Computed values

1. Ti₂HfMoC₄ (No. 12): PET-OMAD-S (machine-learned potential) incompressibility 249 GPa
2. Co2SiGe3 (Pn-3m): r2SCAN meta-GGA incompressibility 142 GPa
3. Sr3AsSb (Pmmn): PET-OMAD-S+D3(BJ) (machine-learned potential) incompressibility 38 GPa
4. Ca₂MgInO (No. 123): DFT (PBEsol) incompressibility 57 GPa
5. Na2HOBr (P21/m): MACE-MPA-0+D3(BJ) (machine-learned potential) incompressibility 28 GPa
6. Ta₄Rh₅In (No. 123): MACE-MPA-0 (machine-learned potential) incompressibility 198 GPa
7. ScMg₂Cu₂ (No. 2): MACE-MPA-0 (machine-learned potential) (remark: doubtful: the cells may differ in a second way, such as a distortion that only some of them made, so their differences needn't come from the stated change) incompressibility 59 GPa
8. Na6AsBi (P-6m2): DFT (PBEsol) incompressibility 20 GPa
9. K₆ZnCdH₁₀ (No. 121): PET-OMAD-S (machine-learned potential) incompressibility 16 GPa
10. Si4TeS7 (P1): r2SCAN+D3(BJ) incompressibility 15 GPa
11. BaYAg2 (P4/mmm): DFT (PBEsol) incompressibility 45 GPa
12. Fe3Ga2 (R-3m): DFT (PBEsol) incompressibility 143 GPa
13. NbVP₈ (No. 5): PET-OMAD-S (machine-learned potential) incompressibility 122 GPa
14. PdAuSn₆Sb₂ (No. 5): DFT (PBEsol) incompressibility 67 GPa
15. Ti₅Zn₄Al (No. 123): r2SCAN meta-GGA (remark: doubtful) incompressibility 117 GPa
16. Cd2Si2AsP3 (C2): DFT (PBEsol) incompressibility 79 GPa